DFT results

formula & symmetry & method & result \\
\hline
AuAgY2 & #123 & r2SCAN & average volume of yttrium atoms by Bader partitioning 16.3 Å³; average volume of silver atoms by Bader partitioning 28.6 Å³; average volume of gold atoms by Bader partitioning 32.1 Å³ \\
Ag4ZnSn & P4/mmm & r2SCAN & ρλ figure of merit along the worst transport axis 14.6 ×10⁻¹⁶ Ω m² \\